Calculated properties

[PBEsol on HSE06 geometries] 4H-carborundum, carbon antisite on the silicon site paired with a substitutional chlorine impurity at the carbon site, 4H polytype, charge 0, spin 1/2, on the hexagonal site of C and the quasi-cubic site of Si, about Cs symmetry, nucleus: Si with 4 C at 1.88 to 1.89 Å, 2.65 Å from the atom with the most spin (remark: the isotropic part lacks core polarization): isotropic hyperfine interaction with the ²⁹Si nucleus = -24.5 MHz, anisotropic ²⁹Si hyperfine constant b (A∥ = a + 2b) = -1.32 MHz